The Cr_Al defect in L12 Al3Sc was studied in DFT (r2SCAN) (remark: not checked against measurements), where its highest slope of formation energy vs. tensile strain among defect orientations, uniaxial stress along [100] equals -8 meV/%.